KAu(SO4)2 (C2/c) by the Bethe-Salpeter equation for an X-ray absorption spectrum (on r2SCAN's bands) -> cross-section at the first peak of the S K edge by the Bethe-Salpeter equation 0.79 Mb
Cs2SnBr6 (Fm-3m), (331) surface by r2SCAN meta-GGA -> surface energy 0.10 J/m2
Ga2Hf5N3 (R-3m) by r2SCAN meta-GGA -> volume 14.6 Å³/atom
Rb3Ag2F6 (I4/mmm) by r2SCAN meta-GGA -> energy of formation -2.19 eV/atom
calcium ferrite-type strontium scandate, temperature: 300, grain: 20, mass of: Sr, mass: 40.1 by Boltzmann equation in r2SCAN, with Sr's mass set to 40.1 -> mean lattice thermal conductivity at 300 K by the Boltzmann equation in r2SCAN, with one element's mass changed 8.62 W/(m K), lattice thermal conductivity in its best direction at 300 K by the Boltzmann equation in r2SCAN, with one element's mass changed 12.93 W/(m K), lattice thermal conductivity in its worst direction at 300 K by the Boltzmann equation in r2SCAN, with one element's mass changed 6.28 W/(m K), ratio of the best direction's lattice thermal conductivity to the worst's at 300 K by the Boltzmann equation in r2SCAN, with one element's mass changed 2.06, mean lattice thermal conductivity with one isotope of each element at 300 K by the Boltzmann equation in r2SCAN, with one element's mass changed 8.65 W/(m K), mean width of the phonons, as a share of their frequency, at 300 K by the Boltzmann equation in r2SCAN, with one element's mass changed 1.61 %
Nb3GaN (Cmcm) by r2SCAN meta-GGA -> bulk modulus 220 GPa
Ag2InGaTe4 (I-4) by r2SCAN+rVV10 -> density 5.95 g/cm³, energy above competing phases 2 meV/atom, cohesive energy 3.07 eV/atom
α-CaAlF5 (C2/c), (010) surface by r2SCAN+rVV10 -> surface energy 0.78 J/m2
Ag2SnSeS2 (Cc) by an optimally tuned hybrid (PBE-based) -> tuned share of exact exchange at short range 27.8 %, spread of the Wannier function that it's tuned on 2.15 Å²
ErFe4Al8 (I4/mmm) by r2SCAN meta-GGA -> energy of formation -0.38 eV/atom
Hf3ZrN (Cm) by r2SCAN+rVV10 -> shear modulus 72 GPa, Young's modulus 185 GPa
ZnMo8O10 (I41md) by r2SCAN meta-GGA -> energy of formation -1.70 eV/atom
CaCu2S2 (P-3m1) by r2SCAN+rVV10 -> shear modulus 38 GPa, Young's modulus 100 GPa
ordered Sb2Se1.5S1.5 (Pmc21) by an independent-particle absorption spectrum (r2SCAN, shifted to HSE06's gap) -> calculated height of the onset of absorption above the band gap 0.08 eV, birefringence at 589 nm 1.704, refractive index at 589 nm 5.23
Zn2SeS (P-4m2), temperature: 300 by DFT (PBEsol) -> lattice thermal conductivity in its best direction at 300 K by the Boltzmann equation in PBEsol 19.51 W/(m K), mean lattice thermal conductivity with one isotope of each element at 300 K by the Boltzmann equation in PBEsol 19.77 W/(m K), share of the heat-carrying phonons' scattering that is by four-phonon collisions at 300 K by the Boltzmann equation in PBEsol 15.3 %, free path beyond which half of the heat is carried at 300 K by the Boltzmann equation in PBEsol 346.6 nm, lattice thermal conductivity along a at 300 K by the Boltzmann equation in PBEsol 19.51 W/(m K), lattice thermal conductivity along b at 300 K by the Boltzmann equation in PBEsol 19.51 W/(m K)
infinite-layer SrFeO2 by Boltzmann equation in r2SCAN+U (remark: without scattering by spins) -> ratio of the best direction's lattice thermal conductivity to the worst's at 300 K by the Boltzmann equation in r2SCAN+U 1.78, lattice thermal conductivity in its worst direction at 300 K by the Boltzmann equation in r2SCAN+U 4.82 W/(m K), mean lattice thermal conductivity in r2SCAN+U at 300 K 7.32 W/(m K)